Computed values

O_{i} in Al2Pt in Fm-3m (most stable site, O next to 3 Al, host Pt displaced off the lattice sites) was studied in r²SCAN, where its shortest O-Al distance equals 1.86 Å and its distance of O from the nearest ideal Pt site (a vacated one) equals 1.10 Å.